## thermal ALD of Mo on Mo(321) from Mo((CH3)3CN)2(N(CH3)2)2, then O2, then H2, doses: 10 Pa for 2 s then 100 Pa for 10 s then 100 Pa for 10 s, with 5 s purges
a mean-field microkinetic model on r²SCAN+rVV10//rev-vdW-DF2 (worse than guessing on published processes) results
remark: this model missed its lab check; every site acts as a step edge in the model; the model has no sink for the precursor's carbon, so any that stays limits growth; saturation is unsure, as dense layers rebuild the surface; self-limited growth
net Mo atom uptake per ALD cycle at 400 °C: 0.79 atoms/nm²